Computed values

monoclinic F2 O1 Sn2 (space group #12), +0.5% (001) biaxial strain by rev-vdW-DF2 (remark: doubtful: the k-points may have missed a band edge, or a crossing of bands) → harmonic mean of the directional hole effective masses 0.940 m0
Ag2InGaO4 (space group P-6m2) by PBE (remark: doubtful) → harmonic mean of the directional hole effective masses 1.402 m0
M'-type yttrium tantalate, ε<sub>biax</sub> = +3% in the (100) plane, all other strains zero by PBE → harmonic mean of the directional hole effective masses 2.377 m0
tetragonal O5 Sb1 Ta1 (space group #107) by PBEsol (remark: doubtful) → harmonic mean of the directional hole effective masses 1.462 m0
monoclinic manganese(II) pyrophosphate (space group #14), -0.8% (001) biaxial strain by RPBE (remark: not the ground state) → harmonic mean of the directional hole effective masses 1.614 m0, maximum spin magnetic moment on a single atom 4.568 μB
tetragonal Ba2 Hf1 O6 Pb1 (space group #123), +0.75% (001) biaxial strain by PBEsol (remark: doubtful) → harmonic mean of the directional hole effective masses 0.839 m0
KSnF3 (space group Pm-3m) by PBE → harmonic mean of the directional hole effective masses 0.237 m0, arithmetic mean of the Voigt and Reuss shear moduli 13.87 GPa, polycrystalline Young's modulus (Hill) 37.41 GPa, elastic constant C<sub>11</sub> 83.95 GPa, elastic constant C<sub>12</sub> 19.72 GPa
orthorhombic Al2 As1 In4 P5 (space group #25) by PBEsol → harmonic mean of the directional hole effective masses 0.183 m0, arithmetic mean of the Voigt and Reuss shear moduli 34.93 GPa, polycrystalline Young's modulus (Hill) 90.04 GPa, Poisson's ratio ν<sub>H</sub> in the Hill approximation 0.289, empirically predicted hardness H<sub>V</sub> 5.275 GPa
Sn2GeSi3N8 (space group Pm), +2.4% uniaxial strain along [001], other dimensions held by r2SCAN (remark: doubtful) → harmonic mean of the directional hole effective masses 3.154 m0
monoclinic ordered WSe<sub>1.25</sub>Te<sub>0.75</sub> (space group #8), +0.8% (100) biaxial strain by PBE+D3(BJ) → harmonic mean of the directional hole effective masses 0.957 m0, E(ε) − E(0) 1.627 meV atom⁻¹, average in-plane stress (tensile positive) 1.542 GPa
monoclinic Mo3 S4 Se4 W1 (space group #6), ε<sub>biax</sub> = +2% in the (001) plane, all other strains zero by rev-vdW-DF2 → harmonic mean of the directional hole effective masses 0.833 m0, E(ε) − E(0) 10.87 meV atom⁻¹, average in-plane stress (tensile positive) 4.568 GPa
monoclinic Al3 As1 P2 (space group #9) by RPBE → harmonic mean of the directional hole effective masses 0.321 m0